Simulation summary

Ge5Si7 in #6 was studied in DD-r2SCANH, where its theoretical widest band gap in the vicinity of the Fermi level equals 0.903 eV and its theoretical ε(lowest unoccupied) − ε(highest occupied) equals 0.903 eV.
Within optB88-vdW, a two-dimensional structure of HgGaTeI in #156 (1L nanosheet) (remark: doubtful) is found to have a CBM depth below vacuum of 3.9 eV.
Within v2-sregTM, the (110) surface of Sr2Ir in #225 (12.6 Å slab) is found to have a theoretical E_gap of 0.0 eV.
Ag2CdSiS2Se2 in #42 was studied in PET-OMAD-S (machine-learned potential), where its K0 equals 60 GPa.
An aluminum-for-nickel substitution (Al_Ni) in Ba3NiO4 in #167 (1/4 substitution) was studied in BLYP, where its total spin moment ms of the cell equals 5 μ_B and its maximum local spin moment equals 1.171 μ_B.
Within GGA-PBEsol, a (010) thin film of SrNiF4 (approximately 7 Å thick, indexed in the ordered unit cell, with Cl on the outermost F sites) is found to have a CBM depth below vacuum of 5.8 eV.
Within HSE, a neutral tellurium vacancy (V_Te) (next to 1 Cd, 2 Mg and 1 Zn) in ordered Mg0.5Cd0.25Zn0.25Te in #38 (48-site supercell) is found to have an average outward displacement of the defect's nearest neighbors of -0.246 angstrom and a max. displacement of host atoms of 1.098 angstrom.
Within GGA-PBEsol, the (110) surface of MnCo5Ga4 in P4/mmm (6.0 Å film) is found to have a mean NN distance of 2.405 angstrom, a height difference between the highest and lowest nuclei in the film of 4.391 angstrom and a shortest interatomic distance of 2.347 angstrom.
Within DFT-LDA, LiTaO2 in #194 (remark: doubtful) is found to have a me* of 1.42 m₀.
Within PET-OMat-S (machine-learned potential), In substituting for Sc (6-fold site) in Sc8C3NS3 in R-3m (1 in 16) is found to have an energy of substitution of 3.9 eV.
Within HSE, the (001) surface of HfSn2SiO8 in #71 (10.0 Å slab) is found to have a theoretical E_gap of 3.2 eV.
The (10-10) surface of Zr3RuRh2 in P-3m1 (4.0 Å film) was studied in r²SCAN, where its mean NN distance equals 2.575 angstrom, its height difference between the highest and lowest nuclei in the film equals 2.628 angstrom and its shortest interatomic distance equals 2.478 angstrom.
Within r²SCAN, the (001) surface of PdNiSn in #11 (12.4 Å slab) is found to have a mean NN distance of 2.607 angstrom, a height difference between the highest and lowest nuclei in the film of 10.18 angstrom and a shortest interatomic distance of 2.541 angstrom.
HfVSn2O8 in #71 was studied in r²SCAN, where its cell volume per atom equals 12 Å³ per atom.
YAgCu in I4mm was studied in HSE, where its theoretical E_gap equals 0.0 eV.
Au3Sn2Bi2 in #12 was studied in PET-MAD-S 1.6 (machine-learned potential), where its enthalpy of formation equals -0.1 eV/atom.
Within OFR2, CrAg3S4 in Fmm2 is found to have an average DOS within approximately ±0.4 eV of the Fermi level of 0.379 states/eV per atom, a degree of spin polarisation around EF of 64.26 % and a maximum local spin moment of 1.315 μ_B.
Within optB88-vdW, the (001) surface of LaPdSn2 in #63 (4.6 Å slab) (remark: doubtful: it includes the strain energy of another functional's geometry) is found to have a specific surface energy of 0.8 J/m2.
Within DFT-LDA, neutral antisite aluminum on the germanium sublattice (Al_Ge) in Co2Al2Ge in #164 (supercell size: 30 atoms, reference: pure elements) (remark: doubtful: it includes the strain energy of another functional's geometry) is found to have a defect formation enthalpy ΔHf of -0.2 eV.
Within vdW-DF2, the (001) surface of Mg2GeO4 in Fddd (10.8 Å film) is found to have an ionisation energy of 7.2 eV.
A vanadium-for-titanium substitution (site 2 of 2) in TiSiC2 in #160 (1/8 substitution) was studied in optB86b-vdW, where its theoretical widest band gap in the vicinity of the Fermi level equals 0.925 eV and its theoretical ε(lowest unoccupied) − ε(highest occupied) equals 0.000 eV.
A two-dimensional structure of TaSn4S5Se5 in #8 (1L nanosheet) was studied in r2SCAN+rVV10, where its average DOS within approximately ±0.2 eV of the Fermi level equals 0.109 states/eV per atom.
ScPdGa in #187 was studied in HSE, where its average DOS within approximately ±0.2 eV of the Fermi level equals 0.425 states/eV per atom and its Fermi-surface average of vF equals 5.865 10⁵ m/s.
Nb substituting for Ag in alpha′-Ag3In in Pm-3m (1 in 24) was studied in r²SCAN (remark: doubtful), where its energy of substitution equals 1.0 eV.